compound, space group, method, result
Al4NP2As, "Pm, no. 6", r2SCANh, theoretical band gap E_g 0.70 eV
ZrHf2SSe5, "P3m1, no. 156", r2SCAN+D3(BJ), cell volume per atom 24.8 A^3/atom